{"compound": "amorphous In-Ga-Zn oxide (In:Ga:Zn = 2:1:1)", "system": "O atom (bonded to 2 In, 1 Ga and 1 Zn; to 1 In, 1 Ga and 1 Zn without the defect; 2.86 Å from the defect) at an O vacancy with one H 2.6 Å away (charge -1; as H on metal; the missing O was bonded to 1 In, 1 Ga and 2 Zn; the metals nearest to the vacant site are Ga at 1.6 Å, In at 1.7 Å, Zn at 2.2 Å, Zn at 2.3 Å and Zn at 3.6 Å)", "method": "HSE06 on r2SCAN geometries", "remark": "such values missed their lab check; a learned potential made the glass; metals trap two of the electrons, and in HSE06 such forms are almost never as stable as charge +1", "¹⁷O quadrupolar coupling constant C_Q [MHz]": 3.76}